{"compound": "tetragonal Cu8Rh", "space_group": "I4/mmm, #139", "method": "HSE06", "calculated band-gap energy [eV]": 0.0}
{"compound": "NSe", "space_group": "C2/c", "system": "at 2 GPa", "method": "HSE12s", "calculated band-gap energy [eV]": 2.5}
{"compound": "tetragonal Ag2AsCuS4", "space_group": "I-42m, #121", "method": "HSE06", "calculated band-gap energy [eV]": 1.3}
{"compound": "tetragonal Cu2GeMgTe4", "space_group": "I-4, #82", "method": "HSE06", "calculated band-gap energy [eV]": 0.8}